Computed values

TaAl3O7(100) (P-1, triclinic) by DFT-r2SCAN → surface energy γ 1.07 J m-2
Al16LiTe8S16(100) (Cm, monoclinic) by DFT-r2SCAN (remark: perhaps lowered by a distortion) → surface energy γ 0.52 J m-2